At the r²SCAN+rVV10 level, EuIn2As2 in P63/mmc shows a colour CIELAB (L*) of 68, a colour CIELAB (a*) of -2, a colour CIELAB (b*) of -7 and a colour CIELAB (C*) of 7.
At the r²SCAN+U level, CoCr2Ti3(PO4)6 in P1 shows a magnetisation of 0.29 T.
According to r²SCAN+U+rVV10 shifted to the HSE06 gap, VTl2Br4Cl2 in C2/m has a calculated onset above band gap of 0.14 eV, an onset of direct absorption at 10 per μm of 2.15 eV, a direct absorption at 589 nm of 7.7 per μm and an efficiency of an ideal solar cell 0.5 μm thick by direct absorption of 22.8 %.
At the r²SCAN+rVV10 level, NaTl2InI4 in P2/m shows a field gradient Vzz (Na) of 0.058 ×10²¹ V/m², a field gradient's asymmetry (Na) of 0.32, a quadrupole coupling size (Na) of 0.146 MHz, a highest NQR line (Na) of 0.074 MHz, a field gradient Vzz (In) of -0.66 ×10²¹ V/m² and a field gradient's asymmetry (In) of 0.84.